Simulation summary

MgZn2O3 [R3], Sn substituting for Zn (site 2 of 2), 1 in 8 / r2SCAN / length of lattice vector a: 5.684 Å / lattice constant c: 15.82 Å / mean dopant–neighbour distance over the 4 closest atoms: 2.289 Å / relative change in volume per atom: 3.829 %
hexagonal BaCl$_{2}$ (10$\bar{1}$0), slab thickness = 20.7 Å / PBE0@PBE / ionization energy: 8.22 eV
W$_{4}$Al$_{4}$Bi$_{3}$Sb [Imm2, #44] / PBE / E$_{f}$: 0.40 eV per atom
FeCo [Pm$\bar{3}$m, #221] / PBE / maximum atom-resolved spin moment: 2.719 Bohr magnetons; vs experiment: ordered moment 3 μB (CuZn type, for Fe, ordered state)
Pb2Sn4Se3Te3 [P2/m], Bi substituting for Pb (next to 2 Se and 4 Te), 1 in 4 / PBE / substitution energy E$_{sub}$: 0.86 eV
CdHgTe$_{2}$ [P3m1, #156], $\mathrm{H_{i}}^{0}$, 36-site supercell / PBEsol / displacement d$_{max}$ of the most displaced host atom: 0.682 Å
HfTi$_{2}$N$_{3}$ [P$\bar{3}$m1, #164] / PBE / electronic density of states near the Fermi level (within about 0.4 eV): 0.378 states/eV per atom
cubic Ag$_{2}$O [Pn$\bar{3}$m, #224], $\mathrm{N_{O}}$, 1 of 8 replaced / r2SCAN / substitution energy E$_{sub}$: 3.19 eV